* NaAg2AsCl6 (R3): r2SCAN+rVV10 ab-plane hole mass 7.1 m_e, m*h,∥c 5.9 m_e
* Rb2ZnF5 (P4/mmm, no. 123): r2SCAN ab-plane hole mass 25 m_e, m*h,∥c 0.81 m_e
* pentasodium aluminate (Pmmn, no. 59): r2SCAN hole effective mass along the a axis 5.1 m_e, m*h,∥c 9.4 m_e, hole effective mass along the b axis 11 m_e
* Zn2Ti2SnO7 (Cmcm): r2SCAN hole effective mass along the b axis 1.7 m_e, m*h,∥c 1.9 m_e, hole effective mass along the a axis 24 m_e
* Sn2Se3S (Pmn2_1, no. 31): r2SCAN+rVV10 hole effective mass along the a axis 0.31 m_e, m*h,∥c 1.4 m_e, hole effective mass along the b axis 4.4 m_e
* lanthanum calcium borate (C2, no. 5): r2SCAN effective mass of holes at 34° to the ab-plane normal 32 m_e, hole effective mass along the b axis 41 m_e
* GdHBr2 (P6_3/mmc, no. 194): r2SCAN+rVV10 ab-plane hole mass 1.7 m_e, m*h,∥c 1.1 m_e
* Ba2InF7 (P2_1/c, no. 14): r2SCAN effective hole mass 21° away from the [101] direction 50 m_e
* RbLiSiF6 (P312): r2SCAN ab-plane hole mass 35 m_e, m*h,∥c 42 m_e
* BaHfBr6 (C2/m, no. 12): r2SCAN+rVV10 hole effective mass along the b axis 0.91 m_e, effective hole mass 8° away from the [101] direction 4.9 m_e, effective hole mass 18° away from the [10−1] direction 6.7 m_e
* C10H15N3O8 (P1): r2SCAN+rVV10 effective hole mass 7° away from the [1−10] direction 3.4 m_e, effective hole mass 24° away from the [11−1] direction 20 m_e
* Sr2MgTe3 (Pnma, no. 62): r2SCAN+rVV10 m*h,∥c 0.62 m_e, hole effective mass along the a axis 1.1 m_e, hole effective mass along the b axis 1.6 m_e